r2SCAN + T-matrix and Boltzmann transport gives a Ge dopant on an As site in zinc-blende AlAs (F-43m) (defect charge +1, spin moment 2 μ<sub>B</sub>, concentration 1·10²⁰ cm⁻³, neglecting scattering by free electrons and holes) (remark: this method missed its lab check on dopants that give free carriers; the defect's scattering is probably a little low; leaves out scattering by the defect's spin or reorientation; rough, as its electronic state depends on the k-points; sensitive to a small gap between the defect's levels) an average phonon-defect relaxation rate 1/τ at 0.5 THz, force-constant change only of 0.069 ns⁻¹, an average phonon-defect relaxation rate 1/τ at 1 THz, force-constant change only of 1.4 ns⁻¹, an average phonon-defect relaxation rate 1/τ at 1.5 THz, force-constant change only of 12 ns⁻¹, an average phonon-defect relaxation rate 1/τ at 2 THz, force-constant change only of 65 ns⁻¹, an average phonon-defect relaxation rate 1/τ at 3 THz, force-constant change only of 83 ns⁻¹ and an average phonon-defect relaxation rate 1/τ at 4 THz, force-constant change only of 82 ns⁻¹.
PBEsol (partly with r2SCAN force constants) + T-matrix and Boltzmann transport predicts that P at an interstitial site in α-Ge (-1 charge state, 1 × 10²⁰ defects per cm³, excluding phonon scattering by free carriers) (remark: the same calculation in r2SCAN missed its lab check on dopants that give free carriers; rough, as its electronic state depends on the k-points; the host's gap nearly or wholly closes in this functional; rough, as an atom is too loosely held to be harmonic; sensitive to a small gap between the defect's levels) has an average phonon-defect relaxation rate 1/τ at 0.5 THz, force-constant change only of 0.34 ns⁻¹, an average phonon-defect relaxation rate 1/τ at 1 THz, force-constant change only of 51 ns⁻¹, an average phonon-defect relaxation rate 1/τ at 1.5 THz, force-constant change only of 80 ns⁻¹, an average phonon-defect relaxation rate 1/τ at 2 THz, force-constant change only of 89 ns⁻¹, an average phonon-defect relaxation rate 1/τ at 3 THz, force-constant change only of 91 ns⁻¹ and an average phonon-defect relaxation rate 1/τ at 4 THz, force-constant change only of 14 ns⁻¹.
HSE06 (partly with r2SCAN force constants) + T-matrix and Boltzmann transport gives B at an interstitial site in ZnInGaO<sub>4</sub> (zinc indium gallium oxide) (R3m) (modeled as ordered, q = +3 defects at 1E20/cm³, no phonon scattering by electrons or holes) (remark: the same calculation in r2SCAN missed its lab check on dopants that give free carriers; the defect's scattering is probably a little low; the real, disordered material conducts heat much less well) an average phonon-defect relaxation rate 1/τ at 0.5 THz, force-constant change only of 0.23 ns⁻¹, an average phonon-defect relaxation rate 1/τ at 1 THz, force-constant change only of 5.0 ns⁻¹, an average phonon-defect relaxation rate 1/τ at 1.5 THz, force-constant change only of 52 ns⁻¹, an average phonon-defect relaxation rate 1/τ at 2 THz, force-constant change only of 190 ns⁻¹, an average phonon-defect relaxation rate 1/τ at 3 THz, force-constant change only of 110 ns⁻¹ and an average phonon-defect relaxation rate 1/τ at 4 THz, force-constant change only of 140 ns⁻¹.
HSE06 (partly with r2SCAN force constants) + T-matrix and Boltzmann transport predicts that Al at an interstitial site in wurtzite GaN (P6<sub>3</sub>mc) (+1 charge state, 1 × 10²⁰ defects per cm³, excluding phonon scattering by free carriers) (remark: the same calculation in r2SCAN missed its lab check on dopants that give free carriers; the defect's scattering is probably a little low; rough, as an atom is too loosely held to be harmonic) has an average phonon-defect relaxation rate 1/τ at 1 THz, force-constant change only of 0.33 ns⁻¹, an average phonon-defect relaxation rate 1/τ at 1.5 THz, force-constant change only of 9.9 ns⁻¹, an average phonon-defect relaxation rate 1/τ at 2 THz, force-constant change only of 140 ns⁻¹, an average phonon-defect relaxation rate 1/τ at 3 THz, force-constant change only of 16 ns⁻¹, an average phonon-defect relaxation rate 1/τ at 4 THz, force-constant change only of 58 ns⁻¹ and an average phonon-defect relaxation rate 1/τ at 6 THz, force-constant change only of 100 ns⁻¹.
r2SCAN + T-matrix and Boltzmann transport gives a Ga dopant on a Be site in wurtzite BeO (P6<sub>3</sub>mc) (-1 charge state, 1 × 10²⁰ defects per cm³, excluding phonon scattering by free carriers) (remark: this method missed its lab check on dopants that give free carriers; the defect's scattering is probably a little low) an average phonon-defect relaxation rate 1/τ at 3 THz, force-constant change only of 6.8 ns⁻¹, an average phonon-defect relaxation rate 1/τ at 4 THz, force-constant change only of 53 ns⁻¹, an average phonon-defect relaxation rate 1/τ at 6 THz, force-constant change only of 180 ns⁻¹, an average phonon-defect relaxation rate 1/τ at 8 THz, force-constant change only of 180 ns⁻¹, an average phonon-defect relaxation rate 1/τ at 12 THz, force-constant change only of 160 ns⁻¹ and an average phonon-defect relaxation rate 1/τ at 16 THz, force-constant change only of 220 ns⁻¹.
r2SCAN + T-matrix and Boltzmann transport gives a Na dopant on a C site in 3C-SiC (F-43m) (defect charge +2, spin moment 1 μ<sub>B</sub>, off-site Na configuration, n<sub>def</sub> = 1×10²⁰ cm⁻³, scattering by free carriers excluded) (remark: this method missed its lab check on dopants that give free carriers; the defect's scattering is probably a little low; leaves out scattering by the defect's spin or reorientation; rough, as an atom is too loosely held to be harmonic) an average phonon-defect relaxation rate 1/τ at 2 THz, force-constant change only of 3.6 ns⁻¹, an average phonon-defect relaxation rate 1/τ at 3 THz, force-constant change only of 10 ns⁻¹, an average phonon-defect relaxation rate 1/τ at 4 THz, force-constant change only of 220 ns⁻¹, an average phonon-defect relaxation rate 1/τ at 6 THz, force-constant change only of 110 ns⁻¹, an average phonon-defect relaxation rate 1/τ at 8 THz, force-constant change only of 150 ns⁻¹ and an average phonon-defect relaxation rate 1/τ at 12 THz, force-constant change only of 140 ns⁻¹.
HSE06 (partly with r2SCAN force constants) + T-matrix and Boltzmann transport predicts that a Cr dopant on a Ga site in beta-Ga<sub>2</sub>O<sub>3</sub> (Ga octahedral site, q=+1, 2 unpaired spins, no phonon scattering by free carriers, 1E20 cm-3) (remark: the same calculation in r2SCAN missed its lab check on dopants that give free carriers; the defect's scattering is probably a little low; leaves out scattering by the defect's spin or reorientation; the change in the bonds probably reaches beyond the atoms calculated; the longest shear waves are probably too slow) has an average phonon-defect relaxation rate 1/τ at 1 THz, force-constant change only of 1.2 ns⁻¹.
r2SCAN + T-matrix and Boltzmann transport predicts that an As dopant on an In site in ZB InP (1 × 10²⁰ cm⁻³ defects in the +1 charge state, 1 unpaired electron each, excluding scattering by free carriers) (remark: this method missed its lab check on dopants that give free carriers; the defect's scattering is probably a little low; leaves out scattering by the defect's spin or reorientation) has an average phonon-defect relaxation rate 1/τ at 0.5 THz, force-constant change only of 0.26 ns⁻¹, an average phonon-defect relaxation rate 1/τ at 1 THz, force-constant change only of 7.3 ns⁻¹, an average phonon-defect relaxation rate 1/τ at 1.5 THz, force-constant change only of 69 ns⁻¹, an average phonon-defect relaxation rate 1/τ at 2 THz, force-constant change only of 41 ns⁻¹ and an average phonon-defect relaxation rate 1/τ at 3 THz, force-constant change only of 27 ns⁻¹.
HSE06 (partly with r2SCAN force constants) + T-matrix and Boltzmann transport gives interstitial Mn in α-Al2O3 (R-3c) (charge +3, 2 unpaired electrons, no free-carrier scattering, 1e20 defects/cm³) (remark: the same calculation in r2SCAN missed its lab check on dopants that give free carriers; the defect's scattering is probably a little low; leaves out scattering by the defect's spin or reorientation) an average phonon-defect relaxation rate 1/τ at 2 THz, force-constant change only of 2.3 ns⁻¹, an average phonon-defect relaxation rate 1/τ at 3 THz, force-constant change only of 12 ns⁻¹, an average phonon-defect relaxation rate 1/τ at 4 THz, force-constant change only of 39 ns⁻¹, an average phonon-defect relaxation rate 1/τ at 6 THz, force-constant change only of 230 ns⁻¹, an average phonon-defect relaxation rate 1/τ at 8 THz, force-constant change only of 230 ns⁻¹ and an average phonon-defect relaxation rate 1/τ at 12 THz, force-constant change only of 240 ns⁻¹.
PBEsol (partly with r2SCAN force constants) + T-matrix and Boltzmann transport gives a Cu dopant on a B site in c-BP (-2 charge state, 1 × 10²⁰ defects per cm³, excluding phonon scattering by free carriers) (remark: the same calculation in r2SCAN missed its lab check on dopants that give free carriers; from a small supercell, whose images affect the defect strongly) an average phonon-defect relaxation rate 1/τ at 1.5 THz, force-constant change only of 0.053 ns⁻¹, an average phonon-defect relaxation rate 1/τ at 2 THz, force-constant change only of 0.17 ns⁻¹, an average phonon-defect relaxation rate 1/τ at 3 THz, force-constant change only of 0.92 ns⁻¹, an average phonon-defect relaxation rate 1/τ at 4 THz, force-constant change only of 3.6 ns⁻¹, an average phonon-defect relaxation rate 1/τ at 6 THz, force-constant change only of 100 ns⁻¹ and an average phonon-defect relaxation rate 1/τ at 8 THz, force-constant change only of 120 ns⁻¹.
HSE06 (partly with r2SCAN force constants) + T-matrix and Boltzmann transport predicts that Na at an interstitial site in rock-salt MgO (+1 charge state, 1 × 10²⁰ defects per cm³, excluding phonon scattering by free carriers) (remark: the same calculation in r2SCAN missed its lab check on dopants that give free carriers; the defect's scattering is probably a little low) has an average phonon-defect relaxation rate 1/τ at 2 THz, force-constant change only of 1300 ns⁻¹, an average phonon-defect relaxation rate 1/τ at 3 THz, force-constant change only of 400 ns⁻¹, an average phonon-defect relaxation rate 1/τ at 4 THz, force-constant change only of 390 ns⁻¹, an average phonon-defect relaxation rate 1/τ at 6 THz, force-constant change only of 330 ns⁻¹, an average phonon-defect relaxation rate 1/τ at 8 THz, force-constant change only of 180 ns⁻¹ and an average phonon-defect relaxation rate 1/τ at 12 THz, force-constant change only of 300 ns⁻¹.
HSE06 (partly with r2SCAN force constants) + T-matrix and Boltzmann transport predicts that interstitial Zn in BN (F-43m) (neutral, 1e20 defects/cm³) (remark: the same calculation in r2SCAN missed its lab check; from a small supercell, whose images affect the defect strongly) has an average phonon-defect relaxation rate 1/τ at 3 THz, force-constant change only of 3.2 ns⁻¹, an average phonon-defect relaxation rate 1/τ at 4 THz, force-constant change only of 17 ns⁻¹, an average phonon-defect relaxation rate 1/τ at 6 THz, force-constant change only of 400 ns⁻¹, an average phonon-defect relaxation rate 1/τ at 8 THz, force-constant change only of 110 ns⁻¹, an average phonon-defect relaxation rate 1/τ at 12 THz, force-constant change only of 220 ns⁻¹ and an average phonon-defect relaxation rate 1/τ at 16 THz, force-constant change only of 220 ns⁻¹.